Computed values

modified-fluorite ruthenium oxide, (111) surface plane by r2SCAN => surface energy 1.46 J/m²
rhombohedral Rb2WO3(TeO3) [R3m, rhombohedral], (11-20) surface plane by r2SCAN => surface energy 0.18 J/m²
monoclinic barium selenite [Cc, monoclinic], (001) surface plane by r2SCAN => surface energy 0.37 J/m²
rhombohedral Fe2F9 [R32, rhombohedral], (10-10) surface plane by r²SCAN+U => surface energy 0.22 J/m²